{"formula": "periclase (magnesium oxide)", "case": "N-Li pair (N_O–Li_Mg), charge -1, spin 1/2, about C4v symmetry, nucleus: Mg with 5 O at 2.06 to 2.11 Å and 1 N at 2.14 Å, 2.14 Å from the atom with the most spin", "xc": "PBEsol on HSE06 geometries", "remark": "the isotropic part lacks core polarization", "A_iso(²⁵Mg) [MHz]": -9.33, "axial component b of the ²⁵Mg hyperfine tensor (A∥ = A_iso + 2b) [MHz]": -2.11}